Compound; Space group; Case; Theory; Remark; Result
tetragonal Zr11Ge5O32; P-4; (101)-oriented surface; r2SCAN; -; specific surface energy 1.39 J/m^2
monoclinic Ce4Tl2O11; P21/c; -; HSE06; -; calculated band gap Eg 3.04 eV
trigonal Tl2Hg2Zr5C2N2; P-3m1; -; r2SCAN; -; E_form -0.98 eV atom⁻¹
monoclinic Mg13TeS12; C2/m; -; an optimally tuned hybrid with spin-orbit coupling; -; calculated band gap Eg 2.63 eV
orthorhombic Al3Ca; Cmcm; (021)-oriented surface; r2SCAN; -; work function 3.02 eV
hexagonal Hf2BaN3; P63/mmc; -; r2SCAN; -; "ρ_calc 10.52 g/cm³; decomposition energy ΔEd (compound minus competing phases) 117 meV per atom; cohesive energy 6.43 eV atom⁻¹; total DOS at the Fermi energy 0.19 per eV per atom"
rhombohedral Ag3LuSb2S6; R-3; (11-26)-oriented surface; r2SCAN+rVV10; perhaps lowered by a distortion; specific surface energy 0.45 J/m^2
CoRhGe2; Pmn21; -; r2SCAN; -; E_form -0.29 eV atom⁻¹
rhombohedral Sc3O2Se2; R-3m; -; r2SCAN; -; magnetic moment 0.00 μB per atom
triclinic V8Bi7SrO32; P1; spin polarization neglected; r2SCAN; -; "ρ_calc 6.38 g/cm³; cohesive energy 5.21 eV atom⁻¹"
monoclinic InCd3MgLiO6; C2/c; -; r2SCAN; -; "ρ_calc 6.86 g/cm³; decomposition energy ΔEd (compound minus competing phases) 40 meV per atom; cohesive energy 3.88 eV atom⁻¹"
monoclinic MgAs2O6; C2/c; -; HSE06; -; mean atomic volume 13.4 Å³ per atom
Zr5Ta4C5N4; I4/mmm; -; r2SCAN; -; "shear elastic modulus 179 GPa; elastic modulus (E) 440 GPa"
SrMg2Ni9; P4/mbm; -; r2SCAN; -; "shear elastic modulus 67 GPa; elastic modulus (E) 170 GPa"
orthorhombic cesium strontium bromide; Pnma; -; r2SCAN; -; "ρ_calc 3.72 g/cm³; decomposition energy ΔEd (compound minus competing phases) -1 meV per atom; cohesive energy 3.58 eV atom⁻¹"
monoclinic ZnSi5P; C2/m; -; r2SCAN+rVV10; -; E_form -0.08 eV atom⁻¹
trigonal V4CuCa7O12; P3m1; -; HSE06; -; "largest local moment 2.23 μB; magnetization 0.00 T; magnetic energy difference ΔE = E_other − EFM (lowest-energy other order) -69 meV per magnetic atom"
tetragonal PbLi2SiO4; I-42m; -; r2SCAN; -; "ρ_calc 5.66 g/cm³; decomposition energy ΔEd (compound minus competing phases) 36 meV per atom; cohesive energy 5.06 eV atom⁻¹"
orthorhombic Ni4LaSi; Cmmm; (201)-oriented surface, spin polarization neglected; r2SCAN; -; specific surface energy 1.70 J/m^2
tetragonal Y2TeO6; P42/mnm; -; r2SCAN; -; magnetic moment 0.00 μB per atom
triclinic Zr3Hf4SbO16; P1; -; r2SCAN; -; mean atomic volume 11.5 Å³ per atom
orthorhombic Ga16CdY7; Amm2; (101)-oriented surface; r2SCAN; -; specific surface energy 1.14 J/m^2
hexagonal CuAc3SiSe7; P63; -; r2SCAN+rVV10; -; bulk modulus K 55 GPa
rhombohedral Al4CdP4Se; R3m; -; DD-RSH-CAM with spin-orbit coupling; -; calculated DD-RSH-CAM minimum direct gap minus fundamental gap 0.83 eV